First-principles data

Calculations on LaIn3N4 (Cm) with evGW0 from r²SCAN yield a smallest direct gap from eigenvalue self-consistent GW0 of 1.11 eV.
Calculations on ZnAlAsSe (R3m) with evGW0 from r²SCAN yield a smallest direct gap from eigenvalue self-consistent GW0 of 2.88 eV.
With evGW0 from r²SCAN, we obtain for Ca2CdSb2 (Pnma) a smallest direct gap from eigenvalue self-consistent GW0 of 0.95 eV.
Calculations on BeCdGe2As4 (I-4) with evGW0 from r²SCAN yield a smallest direct gap from eigenvalue self-consistent GW0 of 1.26 eV.